When rhombohedral In₄LaScY₂ in R3̄m, no. 166 is calculated with DFT-r2SCAN, the bare plasma frequency ωpl is 3.61 eV, the root-mean-square Fermi velocity is 4.86 ×10⁵ m/s, the figure of merit ρ0λ is 21.6 ×10⁻¹⁶ Ω m², the smallest principal plasma frequency is 3.60 eV, the ωp,max is 3.62 eV and the best-axis ρλ is 21.4 ×10⁻¹⁶ Ω m².
When trigonal C₂In₂Nb₃Ti in P3m1, no. 156 is calculated with DFT-r2SCAN, the bare plasma frequency ωpl is 3.05 eV, the root-mean-square Fermi velocity is 4.30 ×10⁵ m/s, the figure of merit ρ0λ is 24.8 ×10⁻¹⁶ Ω m², the smallest principal plasma frequency is 1.87 eV, the ωp,max is 3.49 eV and the best-axis ρλ is 19.1 ×10⁻¹⁶ Ω m².
When orthorhombic AuPd₅Sc₆ in Cmmm, no. 65 is calculated with DFT-r2SCAN, the bare plasma frequency ωpl is 6.09 eV, the root-mean-square Fermi velocity is 6.42 ×10⁵ m/s, the figure of merit ρ0λ is 8.74 ×10⁻¹⁶ Ω m², the smallest principal plasma frequency is 5.99 eV, the ωp,max is 6.24 eV and the best-axis ρλ is 8.38 ×10⁻¹⁶ Ω m².
When orthorhombic Ge₃NiSr₂ in Pmm2, no. 25 is calculated with DFT-r2SCAN, the bare plasma frequency ωpl is 3.36 eV, the root-mean-square Fermi velocity is 5.12 ×10⁵ m/s, the figure of merit ρ0λ is 23.7 ×10⁻¹⁶ Ω m², the smallest principal plasma frequency is 2.38 eV, the ωp,max is 3.91 eV and the best-axis ρλ is 18.1 ×10⁻¹⁶ Ω m².
We ran DFT-r2SCAN on tetragonal Pt₉Y₂Zn in P4/mmm, no. 123 and found that its bare plasma frequency ωpl is 4.01 eV, its root-mean-square Fermi velocity is 3.66 ×10⁵ m/s, its figure of merit ρ0λ is 12.4 ×10⁻¹⁶ Ω m², its smallest principal plasma frequency is 2.84 eV, its ωp,max is 4.49 eV and its best-axis ρλ is 10.2 ×10⁻¹⁶ Ω m².
We ran r2SCAN+rVV10 on tetragonal PuSb (plutonium monoantimonide) in P4/mmm, no. 123 and found that its bare plasma frequency ωpl is 2.09 eV, its root-mean-square Fermi velocity is 2.60 ×10⁵ m/s, its figure of merit ρ0λ is 34.2 ×10⁻¹⁶ Ω m², its smallest principal plasma frequency is 1.86 eV, its ωp,max is 2.20 eV and its best-axis ρλ is 31.5 ×10⁻¹⁶ Ω m².
We ran DFT-r2SCAN on tetragonal AgCa₅In₄ in P4/mmm, no. 123 and found that its bare plasma frequency ωpl is 5.52 eV, its root-mean-square Fermi velocity is 8.28 ×10⁵ m/s, its figure of merit ρ0λ is 14.3 ×10⁻¹⁶ Ω m², its smallest principal plasma frequency is 5.00 eV, its ωp,max is 5.75 eV and its best-axis ρλ is 12.9 ×10⁻¹⁶ Ω m².
When Ca2Pt6B in Fm-3m is calculated with DFT-r2SCAN, the bare plasma frequency ωpl is 4.09 eV, the root-mean-square Fermi velocity is 4.67 ×10⁵ m/s and the figure of merit ρ0λ is 16.5 ×10⁻¹⁶ Ω m².
When monoclinic AlAu₃Sr₃ in C2/m, no. 12 is calculated with DFT-r2SCAN, the bare plasma frequency ωpl is 2.94 eV, the root-mean-square Fermi velocity is 3.85 ×10⁵ m/s, the figure of merit ρ0λ is 24.5 ×10⁻¹⁶ Ω m², the smallest principal plasma frequency is 1.91 eV, the ωp,max is 3.53 eV and the best-axis ρλ is 17.2 ×10⁻¹⁶ Ω m².
When trigonal Al₂Co₃CuHf₂ in P3m1, no. 156 is calculated with DFT-r2SCAN, the bare plasma frequency ωpl is 2.36 eV, the root-mean-square Fermi velocity is 2.42 ×10⁵ m/s, the figure of merit ρ0λ is 23.0 ×10⁻¹⁶ Ω m², the smallest principal plasma frequency is 1.63 eV, the ωp,max is 2.65 eV and the best-axis ρλ is 18.4 ×10⁻¹⁶ Ω m².
When trigonal In₃PtRh₂ in P3̄m1, no. 164 is calculated with DFT-r2SCAN, the bare plasma frequency ωpl is 4.98 eV, the root-mean-square Fermi velocity is 5.81 ×10⁵ m/s, the figure of merit ρ0λ is 13.1 ×10⁻¹⁶ Ω m², the smallest principal plasma frequency is 4.78 eV, the ωp,max is 5.08 eV and the best-axis ρλ is 12.2 ×10⁻¹⁶ Ω m².
We ran DFT-r2SCAN on monoclinic Ca₂CuPd in P2₁/m, no. 11 and found that its bare plasma frequency ωpl is 4.19 eV, its root-mean-square Fermi velocity is 6.37 ×10⁵ m/s, its figure of merit ρ0λ is 19.4 ×10⁻¹⁶ Ω m², its smallest principal plasma frequency is 3.31 eV, its ωp,max is 5.04 eV and its best-axis ρλ is 14.1 ×10⁻¹⁶ Ω m².
When tetragonal AuIn₂Y in P4/mmm, no. 123 is calculated with DFT-r2SCAN, the bare plasma frequency ωpl is 6.18 eV, the root-mean-square Fermi velocity is 8.78 ×10⁵ m/s, the figure of merit ρ0λ is 11.8 ×10⁻¹⁶ Ω m², the smallest principal plasma frequency is 5.59 eV, the ωp,max is 6.46 eV and the best-axis ρλ is 10.9 ×10⁻¹⁶ Ω m².
When monoclinic Ag₂Pd₃Pt in P2₁/m, no. 11 is calculated with DFT-r2SCAN, the bare plasma frequency ωpl is 4.64 eV, the root-mean-square Fermi velocity is 3.65 ×10⁵ m/s, the figure of merit ρ0λ is 9.89 ×10⁻¹⁶ Ω m², the smallest principal plasma frequency is 3.60 eV, the ωp,max is 5.76 eV and the best-axis ρλ is 6.21 ×10⁻¹⁶ Ω m².
We ran DFT-r2SCAN on LaB2C2 in P4/mbm and found that its bare plasma frequency ωpl is 4.71 eV, its root-mean-square Fermi velocity is 7.42 ×10⁵ m/s, its figure of merit ρ0λ is 17.3 ×10⁻¹⁶ Ω m², its smallest principal plasma frequency is 3.59 eV, its ωp,max is 5.18 eV and its best-axis ρλ is 14.6 ×10⁻¹⁶ Ω m².
When tetragonal FeMnNb₆ in I4/mmm, no. 139 is calculated with DFT-r2SCAN, the bare plasma frequency ωpl is 4.64 eV, the root-mean-square Fermi velocity is 3.95 ×10⁵ m/s, the figure of merit ρ0λ is 9.67 ×10⁻¹⁶ Ω m², the smallest principal plasma frequency is 3.40 eV, the ωp,max is 5.15 eV and the best-axis ρλ is 7.92 ×10⁻¹⁶ Ω m².